Calculated properties

With DFT (r2SCAN), we obtain for an Os_{Fe} center in FeCo4Ga3 in P4/mmm, #123 (on 1 of 4 sublattice sites) (remark: doubtful) a total spin magnetic moment of the cell of 24.57 μ_B.
With hybrid DFT (HSE06), we obtain for a Te_{Li}[0] center in LiNbTe2 in P6_3/mmc, #194 (32 atoms per supercell) (remark: doubtful) a total spin magnetic moment of the cell of 1 μ_B and a maximum local spin moment of 0.310 μ_B.
Calculations on Al substituting for Hg (site 3 of 3) in MgCd4Hg3S8 in P3m1 (1 in 9) with r²SCAN+D3(BJ) (remark: doubtful) yield a total spin magnetic moment of the cell of 0.333 μ_B and a maximum local spin moment of 0.027 μ_B.
With HISS, we obtain for a P_{V}[0] center in ZnPVO5 in C2/c, #15 (32 atoms per supercell) a total spin magnetic moment of the cell of 6 μ_B and a maximum local spin moment of 1.641 μ_B.
With DFT (r2SCAN), we obtain for an In_{Al} center (next to 6 Al, 3 Co, 2 Ni and 3 Rh) in RhCoNiAl3 in P3m1, #156 (dopant: In, 5.56%) (remark: doubtful) a total spin magnetic moment of the cell of 8.563 μ_B.
With r²SCAN+D3(BJ)-ATM, we obtain for a Rb_{Ba} center (site 1 of 2) in Ba4GaTaO8 in Cmmm, #65 (dopant: Rb, 12.5%) a total spin magnetic moment of the cell of 1 μ_B and a maximum local spin moment of 0.234 μ_B.
With DFT (r2SCAN), we obtain for a Vac_{O}[0] center (site 1 of 4) in MnVP2O8F2 in P-1, #2 (28 atoms per supercell) a total spin magnetic moment of the cell of 10 μ_B and a maximum local spin moment of 3.419 μ_B.
Calculations on a C_{N} center in Zn2NBr in Pna2_1, #33 (on 1 of 8 sublattice sites) with DFT (PBEsol) yield a total spin magnetic moment of the cell of 1 μ_B and a maximum local spin moment of 0.383 μ_B.
With hybrid DFT (HSE06), we obtain for a F_{O} center (site 2 of 4) in CaTiGe2O7 in C2, #5 (on 1 of 21 sublattice sites) a total spin magnetic moment of the cell of 1 μ_B and a maximum local spin moment of 0.740 μ_B.
Calculations on a neutral Ag vacancy in AgFeI4 in I-4 (30-atom cell) with revM06 (remark: not the ground state) yield a total spin magnetic moment of the cell of 24 μ_B and a maximum local spin moment of 3.937 μ_B.
With r²SCAN+rVV10, we obtain for Al substituting for Be in NaLiBe2P2 in P-3m1 (1 in 8) (remark: doubtful) a total spin magnetic moment of the cell of 0.000 μ_B and a maximum local spin moment of 0.000 μ_B.
With PBEsol+D3(BJ)+U, we obtain for a Si_{P} center in alpha-CuP2O4H4 (dopant: Si, 25%) a total spin magnetic moment of the cell of 1 μ_B and a maximum local spin moment of 0.723 μ_B.
Calculations on a Vac_{S}[0] center (site 1 of 2) in VS2N3Br2 in P-1, #2 (32 atoms per supercell) with r²SCAN+D3(BJ) yield a total spin magnetic moment of the cell of 2 μ_B.
Calculations on a neutral Ti-on-K antisite (site 1 of 2) in K2TiWN4 in I-4 (40-atom cell) with DFT (r2SCAN) yield a total spin magnetic moment of the cell of 3 μ_B and a maximum local spin moment of 1.631 μ_B.
Calculations on vanadium replacing Zn in zinc telluride in F-43m, #216 (dopant: V, 25%) with mBJ yield a total spin magnetic moment of the cell of 3 μ_B and a maximum local spin moment of 2.462 μ_B.
Calculations on Ti substituting for Cd in zinc-blende CdSe in F-43m (1 in 16) with DFT (PBEsol) yield a total spin magnetic moment of the cell of 1.925 μ_B and a maximum local spin moment of 1.292 μ_B.